{"compound": "bare Ru(0001)", "system": "bis(ethylcyclopentadienyl)ruthenium adsorbed on a full inhibitor layer of phenylphosphonic acid (bound by PhPO3H2 → PC6H6O3* + ½ H2; 1.9 per nm²), less one molecule per cell,, 1.57 nm² cell", "method": "transition-state theory on optB88-vdW//r2SCAN+rVV10", "remark": "not checked against measurements; with estimated vibrations", "activation energy of non-dissociative desorption at 250 °C (Arrhenius) [eV]": 1.55, "150 °C rate constant for desorption as the intact molecule, as log10(k/s⁻¹)": 0.0, "250 °C rate constant for desorption as the intact molecule, as log10(k/s⁻¹)": 3.5, "350 °C rate constant for desorption as the intact molecule, as log10(k/s⁻¹)": 5.9}
{"compound": "clean Mo(110)", "system": "MoF6 adsorbed on a full inhibitor layer of pyridine (bound by pyridine → C5H4N* + ½ H2; 4.6 per nm²), less one molecule per cell,, 1.54 nm² cell", "method": "transition-state theory on optB88-vdW//r2SCAN+rVV10", "remark": "not checked against measurements; the inhibitors move aside, over an unknown barrier; with estimated vibrations", "activation energy of non-dissociative desorption at 400 °C (Arrhenius) [eV]": 2.42, "250 °C rate constant for desorption as the intact molecule, as log10(k/s⁻¹)": -7.1, "400 °C rate constant for desorption as the intact molecule, as log10(k/s⁻¹)": -1.9, "550 °C rate constant for desorption as the intact molecule, as log10(k/s⁻¹)": 1.4}
{"compound": "(-111) facet of monoclinic HfO2 bearing 2.3 terminal and 2.3 bridging hydroxyl (OH) groups per square nanometer", "system": "MoO2Cl2 adsorbed on a full inhibitor layer of butanethiol (bound by BuSH + OH* → C4H9S* + H2O; 3.8 per nm²), less one molecule per cell,, 1.31 nm² cell", "method": "transition-state theory on HSE06-D3(BJ)//r2SCAN+rVV10", "remark": "not checked against measurements; with estimated vibrations", "activation energy of non-dissociative desorption at 400 °C (Arrhenius) [eV]": 2.03, "250 °C rate constant for desorption as the intact molecule, as log10(k/s⁻¹)": -2.5, "400 °C rate constant for desorption as the intact molecule, as log10(k/s⁻¹)": 1.9, "550 °C rate constant for desorption as the intact molecule, as log10(k/s⁻¹)": 4.6}
{"compound": "α-cristobalite SiO2(101) (Si-H coverage 4.9 nm⁻²)", "system": "RuO4 adsorbed, 1.63 nm² cell", "method": "transition-state theory on r2SCAN+rVV10", "remark": "not checked against measurements; a lower, reacted state exists", "activation energy of non-dissociative desorption at 250 °C (Arrhenius) [eV]": 0.22, "log10 of the prefactor of molecular desorption in s⁻¹ at 250 °C": 15.0, "150 °C rate constant for desorption as the intact molecule, as log10(k/s⁻¹)": 12.3, "250 °C rate constant for desorption as the intact molecule, as log10(k/s⁻¹)": 12.8}
{"compound": "amorphous Si3N4 with 4.3 F and 4.3 NH per nm²", "system": "bis(ethylcyclopentadienyl)ruthenium adsorbed, 1.16 nm² cell", "method": "transition-state theory on rev-vdW-DF2//r2SCAN+rVV10", "remark": "not checked against measurements; crowded by its periodic images; one patch of a glass that a learned potential made; the slab has a lower form", "activation energy of non-dissociative desorption at 250 °C (Arrhenius) [eV]": 0.66, "150 °C rate constant for desorption as the intact molecule, as log10(k/s⁻¹)": 9.5, "250 °C rate constant for desorption as the intact molecule, as log10(k/s⁻¹)": 11.0, "350 °C rate constant for desorption as the intact molecule, as log10(k/s⁻¹)": 12.0, "450 °C rate constant for desorption as the intact molecule, as log10(k/s⁻¹)": 12.7}
{"compound": "TiN(100) (clean surface)", "system": "bis(ethylcyclopentadienyl)ruthenium adsorbed on a full inhibitor layer of phenylphosphonic acid (bound by PhPO3H2 → PC6H6O3* + ½ H2; 4.5 per nm²), 1.78 nm² cell", "method": "transition-state theory on rev-vdW-DF2//r2SCAN+rVV10", "remark": "not checked against measurements; its electronic state is in doubt; with estimated vibrations", "activation energy of non-dissociative desorption at 250 °C (Arrhenius) [eV]": 0.56, "150 °C rate constant for desorption as the intact molecule, as log10(k/s⁻¹)": 11.5, "250 °C rate constant for desorption as the intact molecule, as log10(k/s⁻¹)": 12.8}
{"compound": "clean W(110)", "system": "HfCl4 adsorbed on a full inhibitor layer of phenol (bound by phenol → C6H5O* + ½ H2; 2.7 per nm²), less one molecule per cell,, 1.48 nm² cell", "method": "transition-state theory on rev-vdW-DF2//r2SCAN+rVV10", "remark": "not checked against measurements; with estimated vibrations", "activation energy of non-dissociative desorption at 250 °C (Arrhenius) [eV]": 2.24, "150 °C rate constant for desorption as the intact molecule, as log10(k/s⁻¹)": -8.4, "250 °C rate constant for desorption as the intact molecule, as log10(k/s⁻¹)": -3.3, "350 °C rate constant for desorption as the intact molecule, as log10(k/s⁻¹)": 0.2}
{"compound": "bare Co(0001)", "system": "bis(cyclopentadienyl)dimethylhafnium adsorbed, 0.84 nm² cell", "method": "transition-state theory on rev-vdW-DF2//r2SCAN+rVV10", "remark": "this method missed its lab check on desorption", "activation energy of non-dissociative desorption at 250 °C (Arrhenius) [eV]": 0.98, "150 °C rate constant for desorption as the intact molecule, as log10(k/s⁻¹)": 6.9, "250 °C rate constant for desorption as the intact molecule, as log10(k/s⁻¹)": 9.2, "350 °C rate constant for desorption as the intact molecule, as log10(k/s⁻¹)": 10.6, "450 °C rate constant for desorption as the intact molecule, as log10(k/s⁻¹)": 11.7}